Simulation summary

| Compound | Symmetry | System | Method | Result |
|---|---|---|---|---|
| ordered Ta0.5Nb0.5 | P4/mmm | - | GGA-PBE | formation energy per atom 0.2 eV/atom |
| AcSnI | C2/m | - | r²SCAN+rVV10 | ρ 6.60 g/cm^3; crystal binding energy relative to isolated atoms 4.08 eV/atom; density of states at the Fermi level 0.311 per eV per atom |
| Ag2Cu2O3 | I41/amd | - | r²SCAN | ρ 7.03 g/cm^3; formation energy ΔEcp relative to the most competing phases 8 meV per atom; crystal binding energy relative to isolated atoms 3.66 eV/atom |
| Si: silicon with 3 N and 1 Si added, in charge state +1, structure c27690 | - | - | Our DFT code (PBEsol) | E − E_start -0.87 eV |
| MoS2 containing 10^19.8 Nb atoms/cm³, grown at 1100 °C and anion richness 0.76 (0 = anion-poor, 1 = anion-rich) | - | - | HSE06 defect energies with mass action | log10 of the hole concentration in cm⁻³ 18.75; log₁₀(solubility/cm⁻³) 20.62; solute supersaturation Δμ -0.656 eV |
| tetragonal ZrAl3(114) surface | - | - | r²SCAN | surface formation energy 1.5 J/m² |
| GaSe containing 10^15.3 Cd atoms/cm³, grown at 600 °C and anion richness 0 (0 = anion-poor, 1 = anion-rich) | - | - | Our DFT code (r²SCAN) | log10 of the hole concentration in cm⁻³ 15.24; acceptor binding energy 0.124 eV; base-10 logarithm of the compensating charge per cubic centimeter 14.24; log₁₀(solubility/cm⁻³) 17.29; solute supersaturation Δμ -0.523 eV |
| PtPb3 | P63/mcm | - | r²SCAN | ρ 12.47 g/cm^3; formation energy ΔEcp relative to the most competing phases 53 meV per atom; crystal binding energy relative to isolated atoms 3.67 eV/atom; density of states at the Fermi level 0.51 per eV per atom |
| CaPd6Bi | P4/mmm | - | r²SCAN | net spin moment 0.0 μB per atom |
| Sc2OsIr(110) surface | Fm-3m | - | r²SCAN | surface formation energy 2.3 J/m² |
| GaP with 1×10¹⁶ cm⁻³ Mg at +0.6% strain | - | - | VASP (PBEsol) | binding energy Eb 42.7 meV; root-mean-square radius 2.61 nm; carrier freeze-out temperature 108 K |
| TiPdPb | F-43m | (210) surface | r²SCAN+rVV10 | vacuum work function 4.3 eV |
| HfO2: monoclinic HfO2 with 1 C, 1 F and 3 H added, and 1 O removed, structure 5e6587 | - | - | Our DFT code (PBEsol) | E − E_start -2.25 eV |
| Sr2HfSiO6 | Fm-3m | - | r²SCAN | high-frequency dielectric constant ε∞ (r2SCAN) 3.93 |
| pyrochlore Y2Ge2O7 | Fd-3m | ion: Cu, by: interstitial | the learned potential PET-MAD (on structures that it relaxed and DFT didn't) | Cu interstitial migration energy Em (machine learning interatomic potential) 2.14 eV; ML-potential 3D percolation barrier for interstitial Cu migration 2.14 eV |
| CaRh2Si2(001) surface | I4/mmm | a different cut | r²SCAN | surface formation energy 1.3 J/m² |